La3Ir intermetallic [Pnma, no. 62], (100) surface, 3.7 Å thin film; HSEsol+SOC (remark: doubtful: it includes the strain energy of another functional's geometry); γ_surf: 1.13 J m⁻²
Zr3Mn2Au intermetallic [P4/mmm, no. 123], (110) surface, 6.7 Å thin film; SevenNet-l3i5 (machine-learned potential); γ_surf: 1.31 J m⁻²
Mg3La4Sc intermetallic [P4/mmm, no. 123], (110) surface, 11.0 Å thin film; r2SCAN meta-GGA; γ_surf: 0.84 J m⁻²
CaAu4Ag2 intermetallic [I4/mmm, no. 139], (101) surface, 12.8 Å thin film; rev-vdW-DF2 (remark: doubtful: it includes the strain energy of another functional's geometry); γ_surf: 1.04 J m⁻²
BaYBi intermetallic [I4/mmm, no. 139], (100) surface, 7.3 Å thin film; PET-OMAD-S (machine-learned potential); γ_surf: 0.59 J m⁻²
MgPtNiAl intermetallic [F-43m, no. 216], (110) surface, 4.3 Å thin film; HSE06 hybrid DFT (remark: doubtful: it includes the strain energy of another functional's geometry); γ_surf: 1.26 J m⁻²
Fe4Pt2Pd3 intermetallic [C2/m, no. 12], (001) surface, 15.3 Å thin film; HSE06 hybrid DFT (remark: doubtful: it includes the strain energy of another functional's geometry); γ_surf: 1.64 J m⁻²
Sr3Au4Cu2 intermetallic [C2/m, no. 12], (110) surface, 8.3 Å thin film; HSE12s (remark: doubtful: it includes the strain energy of another functional's geometry); γ_surf: 0.72 J m⁻²
niobium vanadium boride NbVB [I4/mmm, no. 139], (001) surface, 13.0 Å thin film; PET-OMat-S (machine-learned potential); γ_surf: 2.47 J m⁻²
PdNi4Cu4 intermetallic [I4/mmm, no. 139], (001) surface, 5.3 Å thin film; HSE06 hybrid DFT (remark: doubtful: it includes the strain energy of another functional's geometry); γ_surf: 1.14 J m⁻²
(100) sodium iodate surface [Pnma, no. 62], 9.6 Å thin film; r2SCAN+rVV10; γ_surf: 0.48 J m⁻²
strontium tin fluoride SrSnF6 [Fm-3m, no. 225], (001) surface, 8.7 Å thin film; HSE06 hybrid DFT; γ_surf: 0.28 J m⁻²
TiPtGa intermetallic [P63/mmc, no. 194], (11-20) surface, 4.4 Å thin film; PET-MAD-S 1.6 (machine-learned potential); γ_surf: 1.80 J m⁻²
Ti2RhSi2 [P4/mbm], (100) surface, 9.1 Å film; DFT (PBEsol); γ_surf: 2.47 J m⁻²
potassium copper niobium selenide K2CuNbSe4 [Fddd, no. 70], (100) surface, 5.7 Å thin film; r2SCAN+D3(BJ)-ATM (remark: doubtful: it includes the strain energy of another functional's geometry); γ_surf: 0.97 J m⁻²
Sr2Cu2HfSe5 [C2/m], (010) surface, 6.0 Å film; PET-OMat-S (machine-learned potential); γ_surf: 0.60 J m⁻²